First-principles data

- clean (110)-oriented GaAs surface, surface As atom (bonded to 3 Ga, and to Hf of the adsorbate; 0.3 Å below the adsorbate-free surface's top heavy atom; one of 2 alike) beside the adsorbed product of the step Hf(NMe2)4 → Hf(NMe2)3* + NMe2*, surface coverage 0.74 nm⁻²: PBEsol ΔSCF on r²SCAN+rVV10 geometries (remark: its lab check passed, but had no case like this; its calibration, in a metal, may not carry over; the product may have lower forms) As 3d5/2 BE (vs. E_vac of the adsorbate-free surface, one-point calibration to experiment) 45.72 eV
- clean C54-TiSi2(001), As atom (in AsH2; bonded to 2 H, and to Si and Ti of the surface) of reacted AsH3 (split into AsH2 (on Si and Ti) and H (on Si and Ti)), surface coverage 0.64 nm⁻²: RPBE ΔSCF on r²SCAN+rVV10 geometries (remark: its lab check passed, but had no case like this; the thin slab distorts; the surface is metastable, as it has a lower form; its calibration, in a metal, may not carry over; other products may be lower) Fermi-referenced As 3d5/2 XPS binding energy calibrated to a single measured peak 41.82 eV
- gaseous arsenic trichloride (AsCl3), As atom (bonded to 3 Cl), free gas-phase molecule: PBEsol ΔSCF on r²SCAN+rVV10 geometries (remark: its lab check passed, but lacked some of these elements; its calibration, in a metal, may not carry over) binding energy Eb of the arsenic 3d5/2 level with respect to the vacuum level on a scale anchored to one measured peak 51.28 eV
- gaseous triethylarsine (AsEt3), As atom (bonded to 3 C), free gas-phase molecule: r²SCAN ΔSCF on r²SCAN+rVV10 geometries (remark: its lab check passed, but lacked some of these elements; its calibration, in a metal, may not carry over) binding energy Eb of the arsenic 3d5/2 level with respect to the vacuum level on a scale anchored to one measured peak 47.22 eV